DFT results

[r2SCAN with a full core hole] amorphous In-Ga-Zn oxide (In:Ga:Zn = 3:2:1), O atom (of a hydroxyl; neighbours Ga at 1.92 Å (which has 4 O), In at 2.17 Å (6 O), In at 2.46 Å (6 O); H at 0.998 Å; 1.0 Å from the defect) at interstitial H (charge +1; as a hydroxyl; nearest metals Ga at 2.5 Å, In at 2.6 Å, Ga at 2.6 Å, In at 2.7 Å and In at 2.8 Å) (remark: such values missed their lab check; a learned potential made the glass): shift in the O K-edge absorption threshold with respect to the same atom without the defect = 2.34 eV, centre-of-gravity shift of the O K-edge absorption spectrum with respect to the same atom in the defect-free cell = 1.09 eV
[r2SCAN with a full core hole] amorphous In-Ga oxide (In:Ga = 1:2), O atom (neighbours Ga at 1.83 Å (which has 4 O), Ga at 1.85 Å (4 O), In at 2.53 Å (6 O); 2.79 Å from the defect) at an O vacancy (charge +2; the missing O was bonded to 1 In and 3 Ga; nearest metals Ga at 1.8 Å, Ga at 2.3 Å, In at 2.8 Å, Ga at 3.2 Å and Ga at 3.5 Å) (remark: such values missed their lab check; a learned potential made the glass): shift in the O K-edge absorption threshold with respect to the same atom without the defect = -0.24 eV, centre-of-gravity shift of the O K-edge absorption spectrum with respect to the same atom in the defect-free cell = -0.05 eV
[LAK with a full core hole on r2SCAN geometries] In-Zn-O in the amorphous phase (In:Zn at. ratio 1:2), O atom (neighbours Zn at 1.98 Å (which has 4 O), In at 2.06 Å (5 O), In at 2.10 Å (5 O); 2.53 Å from the defect) at an O vacancy (charge 0; the missing O was bonded to 2 In and 2 Zn; nearest metals In at 2.0 Å, Zn at 2.0 Å, Zn at 2.1 Å, In at 2.4 Å and Zn at 3.4 Å) (remark: such values missed their lab check; a learned potential made the glass; it may ionize in a larger cell): shift in the O K-edge absorption threshold with respect to the same atom without the defect = -0.11 eV, centre-of-gravity shift of the O K-edge absorption spectrum with respect to the same atom in the defect-free cell = -0.12 eV
[r2SCAN with half a core hole] amorphous In-Ga oxide (In:Ga = 2:1), O atom (of a hydroxyl; neighbours In at 2.12 Å (which has 6 O), In at 2.17 Å (6 O), In at 2.34 Å (6 O); H at 0.998 Å; 1.0 Å from the defect) at interstitial H (charge +1; as a hydroxyl; nearest metals In at 2.4 Å, In at 2.4 Å, In at 2.7 Å, Ga at 2.7 Å and Ga at 2.9 Å) (remark: such values missed their lab check; a learned potential made the glass): shift in the O K-edge absorption threshold with respect to the same atom without the defect = 2.14 eV, centre-of-gravity shift of the O K-edge absorption spectrum with respect to the same atom in the defect-free cell = 1.60 eV
[r2SCAN with half a core hole] amorphous Ga-Zn oxide (Ga:Zn = 2:1), O atom (neighbours Ga at 1.85 Å (which has 4 O), Ga at 1.92 Å (4 O), Zn at 1.95 Å (3 O); 1.98 Å from the defect) at an O vacancy (charge +2; the missing O was bonded to 2 Ga and 1 Zn; nearest metals Ga at 2.3 Å, Zn at 2.3 Å, Ga at 2.4 Å, Ga at 3.1 Å and Ga at 3.4 Å) (remark: such values missed their lab check; a learned potential made the glass): shift in the O K-edge absorption threshold with respect to the same atom without the defect = 0.32 eV, centre-of-gravity shift of the O K-edge absorption spectrum with respect to the same atom in the defect-free cell = -0.18 eV
[r2SCAN with a full core hole] amorphous In-Ga-Zn-O (In:Ga:Zn = 1:4:1), O atom (neighbours Ga at 1.83 Å (which has 4 O), Ga at 1.89 Å (4 O), Ga at 1.92 Å (4 O); 2.22 Å from the defect) at an O vacancy (charge +2; the missing O was bonded to 3 Ga; nearest metals Ga at 2.0 Å, Ga at 2.1 Å, Ga at 2.2 Å, Ga at 2.9 Å and Ga at 3.5 Å) (remark: such values missed their lab check; a learned potential made the glass; includes a lasting rearrangement of the glass): shift in the O K-edge absorption threshold with respect to the same atom without the defect = 0.10 eV, centre-of-gravity shift of the O K-edge absorption spectrum with respect to the same atom in the defect-free cell = 0.05 eV
[r2SCAN with a full core hole] In-Ga-O in the amorphous phase (In:Ga at. ratio 1:5), O atom (neighbours Ga at 1.78 Å (which has 4 O), Ga at 1.79 Å (4 O); 3.26 Å from the defect) at an O vacancy (charge 0; the missing O was bonded to 1 In and 2 Ga; nearest metals Ga at 1.4 Å, In at 2.0 Å, Ga at 2.7 Å, Ga at 2.9 Å and Ga at 3.3 Å) (remark: such values missed their lab check; a learned potential made the glass): shift in the O K-edge absorption threshold with respect to the same atom without the defect = -1.18 eV, centre-of-gravity shift of the O K-edge absorption spectrum with respect to the same atom in the defect-free cell = 0.00 eV
[LAK with a full core hole on r2SCAN geometries] amorphous In-Ga-Zn-O (In:Ga:Zn = 1:3:2), O atom (neighbours Zn at 1.89 Å (which has 3 O), Zn at 1.96 Å (4 O), Zn at 2.00 Å (4 O), Zn at 2.10 Å (4 O); 2.46 Å from the defect) at an O vacancy (charge +2; the missing O was bonded to 1 In, 1 Ga and 2 Zn; nearest metals Ga at 1.9 Å, Zn at 2.3 Å, Zn at 2.3 Å, In at 2.8 Å and Zn at 3.4 Å) (remark: such values missed their lab check; a learned potential made the glass): shift in the O K-edge absorption threshold with respect to the same atom without the defect = -0.11 eV, centre-of-gravity shift of the O K-edge absorption spectrum with respect to the same atom in the defect-free cell = -0.43 eV
[r2SCAN with a full core hole] amorphous In-Ga-Zn-O (In:Ga:Zn = 2:1:1), O atom (neighbours Zn at 1.98 Å (which has 4 O), In at 2.11 Å (6 O), In at 2.18 Å (6 O), In at 2.19 Å (5 O); 2.28 Å from the defect) at an O vacancy (charge +2; the missing O was bonded to 3 In and 1 Zn; nearest metals In at 2.2 Å, In at 2.4 Å, In at 2.4 Å, Zn at 2.9 Å and Ga at 3.5 Å) (remark: such values missed their lab check; a learned potential made the glass; includes a lasting rearrangement of the glass): shift in the O K-edge absorption threshold with respect to the same atom without the defect = -0.02 eV, centre-of-gravity shift of the O K-edge absorption spectrum with respect to the same atom in the defect-free cell = -0.19 eV
[LAK with a full core hole on r2SCAN geometries] In-Zn-O in the amorphous phase (In:Zn at. ratio 1:3), O atom (neighbours Zn at 1.94 Å (which has 4 O), Zn at 2.00 Å (3 O), Zn at 2.00 Å (4 O), Zn at 2.13 Å (4 O); 2.59 Å from the defect) at an O vacancy (charge 0; the missing O was bonded to 4 Zn; nearest metals Zn at 1.6 Å, Zn at 1.8 Å, Zn at 1.9 Å, Zn at 2.1 Å and Zn at 3.5 Å) (remark: such values missed their lab check; a learned potential made the glass): shift in the O K-edge absorption threshold with respect to the same atom without the defect = 0.14 eV, centre-of-gravity shift of the O K-edge absorption spectrum with respect to the same atom in the defect-free cell = 0.09 eV
[LAK with a full core hole on r2SCAN geometries] amorphous In-Ga-Zn-O (In:Ga:Zn = 2:1:3), O atom (neighbours Ga at 1.89 Å (which has 4 O), Zn at 1.96 Å (4 O), Zn at 2.07 Å (4 O), In at 2.38 Å (3 O); 3.18 Å from the defect) at an O vacancy (charge 0; the missing O was bonded to 2 In and 2 Zn; nearest metals In at 1.6 Å, Zn at 1.8 Å, In at 2.3 Å, Zn at 2.5 Å and Zn at 3.4 Å) (remark: such values missed their lab check; a learned potential made the glass): shift in the O K-edge absorption threshold with respect to the same atom without the defect = -0.22 eV, centre-of-gravity shift of the O K-edge absorption spectrum with respect to the same atom in the defect-free cell = -0.01 eV
[r2SCAN with a full core hole] amorphous In-Ga-Zn-O (In:Ga:Zn = 3:1:2), O atom (neighbours Ga at 1.92 Å (which has 5 O), Zn at 2.07 Å (4 O), In at 2.12 Å (4 O), Zn at 2.25 Å (5 O); 3.31 Å from the defect) at an O vacancy (charge 0; the missing O was bonded to 3 In; nearest metals In at 1.9 Å, In at 1.9 Å, In at 2.3 Å, Zn at 3.5 Å and Zn at 3.5 Å) (remark: such values missed their lab check; a learned potential made the glass): shift in the O K-edge absorption threshold with respect to the same atom without the defect = -0.59 eV, centre-of-gravity shift of the O K-edge absorption spectrum with respect to the same atom in the defect-free cell = 0.05 eV